{"compound": "C5Hf2Si3", "space_group": "P3m1", "method": "PBEsol", "lattice constant a [Å]": 3.257, "c-axis length [Å]": 13.53, "volumetric mass density [g/cc]": 6.697, "mean nearest-neighbour (NN) spacing [Å]": 1.952, "minimum first-shell coordination distance d_min of Si [Å]": 1.850, "first-shell Si bond distance (max.) [Å]": 1.972}
{"compound": "AsBrV", "space_group": "P3m1", "method": "PBE+D3(BJ)", "lattice constant a [Å]": 3.333, "c-axis length [Å]": 6.043, "volumetric mass density [g/cc]": 5.877, "mean nearest-neighbour (NN) spacing [Å]": 2.501, "minimum first-shell coordination distance d_min of As [Å]": 2.477, "first-shell As bond distance (max.) [Å]": 2.477}